{"compound": "CuS2C2O6F6", "space_group": "P-1", "method": "r2SCAN+D3(BJ)", "maximum local spin moment [Bohr magnetons]": 0.743}
{"compound": "Zn4HgSeTe4", "space_group": "P1", "system": "+0.8% biaxial strain in the (001) plane", "method": "GGA-PBEsol", "atomic volume [Å3/atom]": 28.2}
{"compound": "Hf5P4", "space_group": "I4/m", "method": "HSE", "electronic density of states near the Fermi level (within about 0.2 eV) [states/eV per atom]": 0.414}
{"compound": "RuPtAl2", "space_group": "Cmcm", "method": "PET-MAD-S 1.6 (machine-learned potential)", "atomic volume [Å3/atom]": 13.7}
{"compound": "Hf2CoAl3", "space_group": "Cmmm", "system": "with the lattice vectors of Ti2CoAl3", "method": "SOGGA11", "electronic density of states near the Fermi level (within about 0.2 eV) [states/eV per atom]": 0.802}
{"compound": "AlBiS", "space_group": "Cmc21", "method": "r²SCAN", "electronic density of states near the Fermi level (within about 0.2 eV) [states/eV per atom]": 0.134}
{"compound": "ZrNb3FeN5", "space_group": "Imm2", "method": "TM", "remark": "doubtful: it includes the strain energy of another functional's geometry", "formation enthalpy [eV per atom]": -1.02}
{"compound": "In8Bi2AsP3", "space_group": "Pm", "method": "GGA-PBEsol", "electronic density of states near the Fermi level (within about 0.4 eV) [states/eV per atom]": 0.372}
{"compound": "MgHg5S6", "space_group": "C222", "method": "r2SCANh", "theoretical energy band gap [eV]": 0.94}
{"compound": "Ca2MnSe3", "space_group": "Cmcm", "system": "FM", "method": "HSE12s", "maximum local spin moment [Bohr magnetons]": 4.495}
{"compound": "HfVO4", "space_group": "I41md", "method": "r²SCAN", "atomic volume [Å3/atom]": 11.1}
{"compound": "NdSF", "space_group": "P4/nmm", "method": "HLE17", "maximum local spin moment [Bohr magnetons]": 2.944}